Simulation summary

r2SCAN+rVV10 run on tetragonal (P42/nmc) Hf0.5Zr0.5O2 with Sr on 3.12% of the cation sites and compensating vacancies on 1.56% of the O sites, clamped to the polar phase's (001) plane at -3% biaxial strain, in its own lowest orientation, one quasi-random Zr16Hf15SrO63 cell finished: average effective coordination number of O = 3.3, average first-shell bond length of O = 2.127 Å
transition-state theory on ωB97M-V//r2SCAN+rVV10 run on a-Si3N4 with an areal density of 4.3 per nm² for NH2 and 4.3 per nm² for NH, reaction N-H* + HfCl4 → N-HfCl3* + HCl at a full inhibitor layer of benzotriazole (bound by benzotriazole + NH2* → C6H4N3* + NH3; 3.4 per nm²), 10 Pa gas pressure, 1.16 nm² cell (remark: not checked against measurements; from a constrained structure, not a true saddle; its edge-sharing tetrahedra may be unusually reactive; one patch of a glass that a learned potential made; the slab has a lower form; with estimated vibrations) finished: log10 of net reaction events per site per second at 150 °C, disregarding competing reactions = -14.4, log10 of net reaction events per site per second at 250 °C, disregarding competing reactions = -12.0, log10 of net reaction events per site per second at 350 °C, disregarding competing reactions = -10.3
BEEF-vdW on rescaled rev-vdW-DF2 geometries run on single I-for-Ru substitution 2.1 Å under the mixed Al–Ru termination of RuAl(110) (remark: the same calculation in rev-vdW-DF2 missed its lab check on pure metals) finished: substitution energy of I for Ru (I referenced to gas-phase HI minus ½ H2, Ru to solid Ru) = 3.42 eV, energy of the impurity at this site relative to the same kind of site 4.2 Å deep (negative means more stable here) = -0.62 eV
r2SCAN run on amorphous InGaZnO4 of low density (4.75 g/cm³), O atom (bonded to 1 In, 1 Ga and 1 Zn; to 2 In, 1 Ga and 1 Zn without the defect; 2.37 Å from the defect) at interstitial H (charge -1; as a hydroxyl; nearest metals In at 2.5 Å, Zn at 2.5 Å, In at 2.8 Å, Ga at 2.9 Å and In at 3.0 Å) (remark: not checked against measurements; a learned potential made the glass; metals trap two of the electrons, and in HSE06 such forms are almost never as stable as charge +1; without the cell's charged background, about 0.2 eV higher per unit of positive charge; with the core hole its sign may differ) finished: initial-state oxygen 1s core-electron binding energy minus its mean value in the film without defects = -0.53 eV, O 1s binding energy shift in the initial-state approximation, relative to the same atom without the defect = -0.49 eV